At the PBEsol level, adsorbed C* on the (0001) facet of hexagonal ruthenium in P6_3/mmc (unreconstructed, with the A step (close-packed, with a square microfacet), on the vicinal (01-19) surface with terraces 10.5 Å wide on average, between A and B steps in turn, one C per 8.1 Å of step, with C at the step, in an fcc hollow, bonded to 2 Ru of the terrace and 1 Ru of the step's edge) (remark: not checked against measurements; on a coarse k-mesh; may be a saddle) shows an energy above the most favorable binding site at the step of 1.18 eV.

At the PBEsol level, adsorbed N* on the (110) facet of cubic molybdenum in Im-3m (N adsorbed at the step and coordinated to 2 Mo at its edge and 1 Mo at its base, on unreconstructed stepped (5 4 -1) with 11.5 Å terraces and steps parallel to [1-11], one N every 8.1 Å along the step) (remark: not checked against measurements; on a coarse k-mesh; may be a saddle) shows an energy above the most favorable binding site at the step of 0.24 eV.